{"compound": "the reaction Si3H8* → SiH3SiH2* + SiH3* on Si-terminated TaSi2(10-12) precovered with 6.5 I per nm²", "system": "1.53 nm² cell", "method": "rev-vdW-DF2", "remark": "not checked against measurements; the surface itself rearranges; an adsorbed state may be short-lived; it may split as it lands; the layer rearranges into a higher form than its reference, and a lower one may exist; the search may have missed a lower arrangement of the layer", "ΔrE for separately adsorbed species [eV]": 1.46}
{"compound": "gaseous SnCpMe3", "system": "name: (cyclopentadienyl)trimethyltin", "method": "G0W0@ωB97X-D3(BJ)//ωB97X-D3(BJ)", "binding energy of the occupied level numbered 1 from the HOMO, degenerate sets counted once [eV]": 8.1}
{"compound": "Si", "system": "(Sb(Si)–Si(i)) defect complex, minimum-energy configuration at every charge state", "method": "HSE06", "ΔE^f (q = 0, hydrostatic, ΔV/V0 = -1.5%) [meV]": 218, "ΔE^f (q = 0, hydrostatic, ΔV/V0 = +1.5%) [meV]": -215, "change in defect formation energy at -2% biaxial strain in the (001) plane, most favorable orientation, charge state 0 [meV]": -99, "change in defect formation energy at +2% biaxial strain in the (001) plane, most favorable orientation, charge state 0 [meV]": -607, "ΔE_form (-1% strain, uniaxial stress ∥ [110], q = 0, most stable orientation) [meV]": -27, "ΔE_form (+1% strain, uniaxial stress ∥ [110], q = 0, most stable orientation) [meV]": -188}
{"compound": "monoclinic HfO2", "system": "Fe(i) center, total spin moment of 2 μB in the 0 charge state and 1 μB in the -1 charge state", "method": "r²SCAN", "remark": "such energies were too low in their lab check", "vertical photoionization energy for electron emission from charge state -1 [eV]": 1.37}